DFT results

BN (F-43m), substitutional Ti impurity at the B site (Ti_B), charge -1, spin 1, about Td symmetry, nucleus: B with 4 N at 1.53 to 1.57 Å, 5.13 Å from the atom with the most spin, mean of 12 alike / r²SCAN on HSE06 geometries (remark: in a test radical the isotropic part was over 25% off the all-electron value) / isotropic ¹¹B hyperfine coupling a 0.33 MHz / axial ¹¹B hyperfine coupling b (A∥ = a + 2b) 0.14 MHz